First-principles data

compound  space group  method  formation energy [eV per atom]
Sn<sub>2</sub>GeO<sub>6</sub>  P4<sub>2</sub>/mnm  r2SCAN+rVV10  -1.9
ordered Mg<sub>0.5</sub>Zn<sub>0.5</sub>Se  Pna2<sub>1</sub>  HSE06  -1.1